Calculated properties

V2MoO6 [No. 136]
functional: r²SCAN
remark: doubtful: it includes the strain energy of another functional's geometry
formation energy from the elements: -2.42 eV/atom

TaNbPd12Zn2 [No. 139]
functional: SOGGA
formation energy from the elements: -0.48 eV/atom

BaGa4O7 [No. 15]
functional: SevenNet-l3i5 (machine-learned potential)
formation energy from the elements: -2.08 eV/atom

Ag7AuSn [No. 44]
functional: HSE
formation energy from the elements: -0.03 eV/atom

Y2Sc8AlGaN12 [Cm]
functional: r²SCAN
formation energy from the elements: -1.86 eV/atom

Zr3S2Se4 [No. 12]
functional: SevenNet-0+D3(BJ) (machine-learned potential)
formation energy from the elements: -1.43 eV/atom

VO2 [No. 63]
functional: r²SCAN
formation energy from the elements: -2.59 eV/atom
observed: V2O4 (alpha, P21/c): formation enthalpy -1427.2 kJ/mol (298 K)

Fe3Co3Ga2 [No. 47]
functional: HSE
formation energy from the elements: -0.27 eV/atom

ScHf2Zr4 [No. 166]
functional: BEEF-vdW
remark: doubtful: it includes the strain energy of another functional's geometry
formation energy from the elements: 0.01 eV/atom

CsK4CuBi2 [R-3m]
functional: BEEF-vdW
formation energy from the elements: -0.33 eV/atom

Al5P2AsSb2 [No. 44]
functional: HSE
formation energy from the elements: -0.49 eV/atom

Zr2AuGe2 [No. 127]
functional: HSE
remark: doubtful: it includes the strain energy of another functional's geometry
formation energy from the elements: -0.70 eV/atom